Calculated properties

LiBiO3 in C2/m
functional: r2SCAN with spin-orbit coupling
VBM spin splitting (r2SCAN): 0.000 meV
Rashba spin-orbit coupling strength at the top of the valence band in r2SCAN: 0.00 eV Å
r2SCAN spin splitting at the conduction band minimum: 0.000 meV
Rashba coupling strength α_R at the bottom of the conduction band in r2SCAN: 0.00 eV Å
r2SCAN VBM valley splitting: 0.000 meV

alpha-ThCl₄
functional: r2SCAN with spin-orbit coupling
VBM spin splitting (r2SCAN): 0.000 meV
Rashba spin-orbit coupling strength at the top of the valence band in r2SCAN: 0.00 eV Å
r2SCAN spin splitting at the conduction band minimum: 0.000 meV
Rashba coupling strength α_R at the bottom of the conduction band in r2SCAN: 0.00 eV Å
r2SCAN VBM valley splitting: 0.000 meV

CdB2O4 in P63
functional: r2SCAN with spin-orbit coupling
VBM spin splitting (r2SCAN): 8 meV
r2SCAN spin splitting at the conduction band minimum: 0.000 meV
Rashba coupling strength α_R at the bottom of the conduction band in r2SCAN: 0.00 eV Å
r2SCAN VBM valley splitting: 0.000 meV